Compound	Symmetry	Theory	Result
LiHfS2	P63/mmc	r2SCAN	root-mean-square Fermi velocity 3.02 10⁵ m/s; plasma frequency along a 3.47 eV; plasma frequency along b 3.47 eV; plasma frequency along c 1.28 eV
Hf2Zr6C3	R-3m	r2SCAN	root-mean-square Fermi velocity 3.47 10⁵ m/s; plasma frequency along a 3.42 eV; plasma frequency along b 3.42 eV; plasma frequency along c 1.87 eV; ratio of the middle to the lowest plasma frequency 1.8
RaGaSi5	Pnma	r2SCAN	root-mean-square Fermi velocity 8.95 10⁵ m/s; plasma frequency along a 0.90 eV; plasma frequency along b 5.79 eV; plasma frequency along c 1.29 eV
HgSn4	P6/mmm	r2SCAN	root-mean-square Fermi velocity 13.42 10⁵ m/s; plasma frequency along a 8.79 eV; plasma frequency along b 8.79 eV; plasma frequency along c 8.02 eV
Ag2Te5	R-3m	r2SCAN	root-mean-square Fermi velocity 8.20 10⁵ m/s; plasma frequency along a 5.67 eV; plasma frequency along b 5.67 eV; plasma frequency along c 6.86 eV
L12 ScIn3	-	r2SCAN	root-mean-square Fermi velocity 7.91 10⁵ m/s; plasma frequency along a 6.17 eV; plasma frequency along b 6.17 eV; plasma frequency along c 6.17 eV
Hf3TaC4	Pm-3m	r2SCAN	root-mean-square Fermi velocity 8.62 10⁵ m/s; plasma frequency along a 5.33 eV; plasma frequency along b 5.33 eV; plasma frequency along c 5.33 eV
LiCu12Al16	I-43m	r2SCAN	root-mean-square Fermi velocity 6.71 10⁵ m/s; plasma frequency along a 4.78 eV; plasma frequency along b 4.78 eV; plasma frequency along c 4.78 eV
InNb3S6	P6322	r2SCAN	root-mean-square Fermi velocity 3.23 10⁵ m/s; plasma frequency along a 2.03 eV; plasma frequency along b 2.03 eV; plasma frequency along c 2.10 eV
rocksalt HfN	Fm-3m	r2SCAN	root-mean-square Fermi velocity 11.34 10⁵ m/s; plasma frequency along a 9.34 eV; plasma frequency along b 9.34 eV; plasma frequency along c 9.34 eV
SrNi2Ge	Pmmn	r2SCAN	root-mean-square Fermi velocity 5.44 10⁵ m/s; ratio of the middle to the lowest plasma frequency 4.5
Y2ZrB6	P6/mmm	r2SCAN	root-mean-square Fermi velocity 6.39 10⁵ m/s; plasma frequency along a 5.04 eV; plasma frequency along b 5.04 eV; plasma frequency along c 4.61 eV
Ag3Zn5Al3	P3m1	r2SCAN	root-mean-square Fermi velocity 9.80 10⁵ m/s; plasma frequency along a 6.78 eV; plasma frequency along b 6.78 eV; plasma frequency along c 6.02 eV
Cu5Si3	Pbam	r2SCAN	root-mean-square Fermi velocity 8.57 10⁵ m/s; plasma frequency along a 7.24 eV; plasma frequency along b 4.86 eV; plasma frequency along c 6.73 eV
TaRe3C2	P-6m2	r2SCAN	root-mean-square Fermi velocity 3.97 10⁵ m/s; plasma frequency along a 4.16 eV; plasma frequency along b 4.16 eV; plasma frequency along c 2.95 eV
NiTeS	Pnma	r2SCAN	root-mean-square Fermi velocity 3.34 10⁵ m/s; plasma frequency along a 2.25 eV; plasma frequency along b 3.59 eV; plasma frequency along c 2.55 eV
MgNiPdSb	P4/nmm	r2SCAN	root-mean-square Fermi velocity 6.32 10⁵ m/s; ratio of the highest to the lowest plasma frequency 1.10
SrRhGeH	P4/mmm	r2SCAN	root-mean-square Fermi velocity 4.81 10⁵ m/s; ratio of the middle to the lowest plasma frequency 5.8
TaSi2	I4/mmm	r2SCAN	root-mean-square Fermi velocity 8.70 10⁵ m/s; plasma frequency along a 6.24 eV; plasma frequency along b 6.24 eV; plasma frequency along c 5.10 eV
Ba2TiTaO6	Fm-3m	r2SCAN	root-mean-square Fermi velocity 3.84 10⁵ m/s; plasma frequency along a 2.70 eV; plasma frequency along b 2.70 eV; plasma frequency along c 2.70 eV
CaZn2Si2	I4/mmm	r2SCAN	root-mean-square Fermi velocity 8.55 10⁵ m/s; ratio of the middle to the lowest plasma frequency 1.3
Ta2In2CS2	R-3m	r2SCAN	root-mean-square Fermi velocity 8.93 10⁵ m/s; plasma frequency along a 6.93 eV; plasma frequency along b 6.93 eV; plasma frequency along c 2.53 eV; mean plasma frequency within the layers in r2SCAN 6.93 eV
K2SnNb3O8F	Cm	r2SCAN	root-mean-square Fermi velocity 4.69 10⁵ m/s
Cu9Au5	R-3m	r2SCAN	root-mean-square Fermi velocity 8.66 10⁵ m/s; plasma frequency along a 6.99 eV; plasma frequency along b 6.99 eV; plasma frequency along c 6.37 eV